formula	space group	functional	remark	E_f [eV per atom]
ZrNi2Si2	I4/mmm	OFR2	doubtful: it includes the strain energy of another functional's geometry	-0.8
CaLa intermetallic	P4/nmm, No. 129	revTPSS	-	0.0
La2PdZnAs2O2	P-4m2, No. 115	r2SCAN	-	-2.0
In6GaP3As4	R3m	PBEsol	-	-0.2